## Ni8Al4Bi3Sb in Cm
LDA results
average distance between Bi and its 15 nearest neighbours: 3.024 angstrom
average distance between Sb and its 15 nearest neighbours: 3.004 angstrom